Simulation summary

Within strained cells' stresses (r²SCAN), CdZnTe2 [R3m] (temperature: 600, bands: hse06, carriers: holes, doping: 19) is found to have a P-wave modulus M as provided to AMSET of 68 GPa.
ZnK2GeSe4 [I-42m, #121] was studied in r²SCAN, where its r2SCAN electronic dielectric constant equals 5.13.
Within phonons at Γ and the response to a field (r²SCAN), Mo2KO4 [P-1, #2] (temperature: 900, bands: hse06, carriers: electrons, doping: 19) is found to have a static permittivity entered in the AMSET transport calculation of 13.1 and an effective PO phonon energy ħω_PO of 45 meV.
Al3GaO6 [Cm, #8] was studied in r²SCAN, where its Debye sound velocity equals 5.41 km s⁻¹, its maximum speed of sound in any direction equals 10.02 km s⁻¹, its min. single-crystal sound speed (all directions) equals 3.86 km s⁻¹, its polycrystalline acoustic impedance equals 37.9 MRayl and its minimum lattice thermal conductivity at 300 K (Cahill model) equals 1.59 W m⁻¹ K⁻¹.
Within r²SCAN+rVV10, InSiAsS [R3m, #160] is found to have a calculated lowest direct bandgap of 1.41 eV.
Within r²SCAN+U, KCoO2 [R-3m] is found to have a calculated lowest direct bandgap of 2.90 eV.
Within r²SCAN, In4ZnHgIr2 [P4_2/m, #84] (temperature: 300) is found to have a r2SCAN BTE lattice thermal conductivity along c at 300 K of 1.92 W m⁻¹ K⁻¹.
the InCs2SbCl6(111) surface [Fm-3m, #225] was studied in r²SCAN+rVV10, where its surface formation energy equals 0.14 J m⁻².
Within r²SCAN, SrLu3AlSiO9 [P21/c] is found to have a formation energy per atom of -3.55 eV per atom.
ReTl3O6 [P-1, #2] was studied in HSE06, where its calculated E_gap equals 2.84 eV.
Ti4Li3O8 [P-4m2, #115] (wavelength: 555, thickness: 200) was studied in PBEsol, for the best-conducting or the mean polarisation, where its ħω_p of the lowest plasmon (most conductive polarisation or polarisation average) equals 2.05 eV.
InTlF6 [P1, #1] was studied in r²SCAN, where its net spin moment equals 0.00 μ_B/atom.